MACE-MPA-0 (machine-learned potential) gives MgLi2GeS4 (I-42m) (on the lattice of MgLi2SnS4) an arithmetic mean of the Voigt and Reuss shear moduli of 19.14 GPa, a Young's modulus E in the Hill approximation of 46.97 GPa, a C11 of 52.06 GPa, a C12 of 24.70 GPa, a C13 of 18.08 GPa and a C33 of 37.75 GPa.